DFT results

With DFT-r2SCAN, we obtain for SbTi6Zn (Pm-3, #200) a density of 5.79 g/cm³, an energy above competing phases of 26 meV/atom, a cohesive energy of 4.28 eV/atom and a states at Fermi level of 0.94 per eV per atom.
With DFT-r2SCAN, we obtain for Cu2GaHf (P6_3/mmc, #194) a density of 10.56 g/cm³, an energy above competing phases of 25 meV/atom, a cohesive energy of 4.59 eV/atom and a states at Fermi level of 0.37 per eV per atom.
Calculations on zinc-blende BeS (F-43m) with DFT-r2SCAN yield a density of 2.36 g/cm³, an energy above competing phases of -1222 meV/atom and a cohesive energy of 4.60 eV/atom. Experiment gives it a density of 2.36 g/cm³ (ZnS type) and a cohesive energy of 4.34 eV per atom (four-coordinate structure).
With DFT-r2SCAN, we obtain for NaPt3O6 (Cmmm) a density of 10.12 g/cm³, an energy above competing phases of -21 meV/atom, a cohesive energy of 4.38 eV/atom and a states at Fermi level of 0.16 per eV per atom.
Calculations on CFO3Tl3 (P6_3/m, #176) with DFT-r2SCAN yield a density of 7.82 g/cm³, an energy above competing phases of 6 meV/atom and a cohesive energy of 4.29 eV/atom.
With DFT-r2SCAN, we obtain for CuGe4Hf4 (C2/m, #12) a density of 11.34 g/cm³, an energy above competing phases of 19 meV/atom, a cohesive energy of 5.61 eV/atom and a states at Fermi level of 0.36 per eV per atom.
Calculations on NiGeF6 (R-3) with DFT-r2SCAN yield a density of 4.45 g/cm³, an energy above competing phases of -89 meV/atom and a cohesive energy of 4.24 eV/atom.
Calculations on BiS3Sc (Pnma, #62) with r²SCAN+rVV10 yield a density of 5.01 g/cm³, an energy above competing phases of 8 meV/atom and a cohesive energy of 4.51 eV/atom.
Calculations on Ba(BrO3)2 (Fdd2) with r²SCAN+rVV10 yield a density of 4.12 g/cm³, an energy above competing phases of 116 meV/atom and a cohesive energy of 3.26 eV/atom.
Calculations on La3Si6N11 (P4bm) with r²SCAN+rVV10 yield a density of 4.90 g/cm³, an energy above competing phases of -26 meV/atom and a cohesive energy of 6.31 eV/atom.
With r²SCAN+U, we obtain for spiroffite (Mn2O8Te3) a density of 4.99 g/cm³ and an energy above competing phases of -18 meV/atom.
With B3LYP, we obtain for NaCd11(CN2)12 (C2/m) a density of 4.36 g/cm³ and an energy above competing phases of 116 meV/atom.
Calculations on AsBi3Te6 (P2_1/m, #11) with r²SCAN+rVV10 yield a density of 6.97 g/cm³, an energy above competing phases of 57 meV/atom and a cohesive energy of 2.72 eV/atom.
Calculations on As2Mg4O9 (P2_1/c, #14) with DFT-r2SCAN yield a density of 3.63 g/cm³, an energy above competing phases of 24 meV/atom and a cohesive energy of 4.86 eV/atom.
Calculations on CuLaNiSi2 (I-4m2, #119) with DFT-r2SCAN yield a density of 6.35 g/cm³, an energy above competing phases of 15 meV/atom, a cohesive energy of 5.05 eV/atom and a states at Fermi level of 0.42 per eV per atom.
Calculations on GdCoSi2 (Amm2) with DFT-r2SCAN yield a density of 6.79 g/cm³, a cohesive energy of 5.08 eV/atom and a states at Fermi level of 0.53 per eV per atom.
Calculations on KLaSiSe4 (P21) with r²SCAN+rVV10 yield a density of 4.30 g/cm³, an energy above competing phases of -43 meV/atom and a cohesive energy of 4.46 eV/atom.
Calculations on As24Cd11Re (P2, #3) with r²SCAN+rVV10 yield a density of 6.08 g/cm³, an energy above competing phases of 106 meV/atom, a cohesive energy of 2.69 eV/atom and a states at Fermi level of 0.07 per eV per atom.
With DFT-r2SCAN, we obtain for NPtScTi2 (I4/mcm, #140) a density of 8.05 g/cm³, an energy above competing phases of -33 meV/atom, a cohesive energy of 6.21 eV/atom and a states at Fermi level of 0.29 per eV per atom.
With DFT-r2SCAN, we obtain for Bi5Pt3Sn (P31m, #157) a density of 12.36 g/cm³, an energy above competing phases of 81 meV/atom, a cohesive energy of 3.76 eV/atom and a states at Fermi level of 0.41 per eV per atom.
With r²SCAN+rVV10, we obtain for AsK3Se3 (P2_13, #198) a density of 3.19 g/cm³, an energy above competing phases of -49 meV/atom and a cohesive energy of 3.06 eV/atom.
With r²SCAN+rVV10, we obtain for Cd3S4Zn (P-43m, #215) a density of 4.69 g/cm³ and a cohesive energy of 3.07 eV/atom.
With DFT-r2SCAN, we obtain for Bi7O24PrSn6 (P1, #1) a density of 8.28 g/cm³ and an energy above competing phases of 67 meV/atom.
Calculations on ErIrSn (P-62m, #189) with DFT-r2SCAN yield a density of 12.86 g/cm³, an energy above competing phases of -91 meV/atom and a states at Fermi level of 0.60 per eV per atom.